First-principles data

At the LDA on r2SCAN+rVV10 geometries level, a vacuum-separated Hf$_{0.5}$Zr$_{0.5}$O$_2$ (101) slab containing 6 cation planes and constructed from the tetragonal structure (space group P42/nmc) (indexed on a 3.6 × 3.6 × 5.2 Å cell, Hf and Zr in alternate planes, bare, doped with 2 La for Hf and 1 O vacancy per 45 Å² cell, dopants in the outermost cation layer) (remark: not checked against measurements; the doped film is only metastable) shows an energy of solution of lanthanum from hexagonal La$_2$O$_3$, forming monoclinic HfO$_2$ of -1.195 eV per La and a doping-induced change in the vacuum level difference (dopant-side surface minus opposite surface) of -0.46 eV. According to r2SCAN+rVV10, a freestanding ($\bar{1}$11)-oriented monoclinic ZrO$_2$ (P21/c) thin film with a thickness of 6 cation layers (bare, doped with 1 La for Zr and 1 interstitial H per 44 Å² cell, dopants in the outermost cation layer) (remark: not checked against measurements) has an E$_{sol}$ (from H$_2$O and hexagonal La$_2$O$_3$, releasing m-ZrO$_2$) of -1.800 eV per La and a doping-induced change in the vacuum level difference (dopant-side surface minus opposite surface) of -1.18 eV. At the one-shot HSE06 on r2SCAN+rVV10 orbitals and geometries level, a free-standing (001) film of 6 cation layers cut from polar orthorhombic (Pca21) HfO2 (polar axis c, 1×2 cell, with 2 × (OH⁻ added on the positive face and H⁺ added on the negative face), doped with 1 La for Hf and 1 interstitial H per 52 Å² cell, dopants in the outermost cation layer at the polarization's positive face) (remark: not checked against measurements; includes a lasting rearrangement of the host) shows an E$_{sol}$ (from H$_2$O and hexagonal La$_2$O$_3$, releasing m-HfO$_2$) of -1.787 eV per La.